compound & symmetry & system & functional & remark & result \\
\hline
hafnium molybdenum nitride Hf5MoN6 & P-62m, No. 189 & (10-10) surface plane, slab thickness = 9.2 Å & r2SCAN+SOC & - & electronic density of states near the Fermi level (within about 0.2 eV) 0.408 states/eV per atom \\
scandium platinum aluminum germanide Sc2Pt4AlGe & Amm2, No. 38 & - & GGA-PBEsol & - & frequency of the lowest Γ-point optical mode (negative values denote imaginary frequencies) 70.99 cm^-1 \\
inverse spinel Co2TiO4 & Imma, No. 74 & Ti(Co)^{0} center (4-fold site), 28 atoms/cell & HSE & not the ground state & calculated largest Eg near the Fermi energy 1.058 eV; M_tot per cell 19 μ_B; max. atomic spin moment ms 2.670 μ_B \\
yttrium palladium germanide Y2PdGe & Amm2, No. 38 & (010) surface plane, slab thickness = 5.8 Å & HSE12 & - & work function Φ 3.66 eV \\
palladium telluride Pd8Te & I4/mmm, No. 139 & - & GGA-PBEsol & - & ΔHf -0.15 eV/atom \\
In2Ga6As6BiP & Pm, No. 6 & - & r2SCAN-L & - & electronic density of states near the Fermi level (within about 0.4 eV) 0.057 states/eV per atom \\
Sr-Ga compound Sr3Ga8 & P-1, No. 2 & V(Ga)^{0} center (site 2 of 4), 44 atoms/cell & rev-vdW-DF2 & - & electronic density of states near the Fermi level (within about 0.4 eV) 0.430 states/eV per atom \\
barium zinc aluminum germanide BaZn2AlGe & I4mm, No. 107 & - & BLYP & doubtful: it includes the strain energy of another functional's geometry & ΔHf -0.35 eV/atom \\